Calculations on Hf2CuAgGe4 [P-4m2] with GAM (remark: doubtful: it includes the strain energy of another functional's geometry) yield an energy of mixing from HfCuGe2 and HfAgGe2 in the P4/nmm structure of 18.97 meV/atom.